Computed values

orthorhombic NbScO4 in Cmmm, no. 65 was studied in r2SCAN, where its atomic volume equals 11.9 Å³ per atom. Within PET-MAD-S 1.6 (machine-learned potential), a neutral vacancy on the aluminum sublattice in cubic AlLiSi in F-43m, no. 216 (48-atom cell, μ_i = μ_i(pure element)) is found to have a formation energy E_f of 2.29 eV.